Crystal  Space group  Theory  Imaginary part of the interband dielectric function at 0.5 eV  Imaginary part of the interband dielectric function at 0.75 eV  Imaginary part of the interband dielectric function at 1 eV  Imaginary part of the interband dielectric function at 1.25 eV  Imaginary part of the interband dielectric function at 1.5 eV  Imaginary part of the interband dielectric function at 2 eV
Ba2PdPt3Sb4  P-4m2, no. 115  r2SCAN  45  29  26  22  15  8.8
Ca3Pd2Sn3  C2/m, no. 12  r2SCAN  48  45  40  24  17  12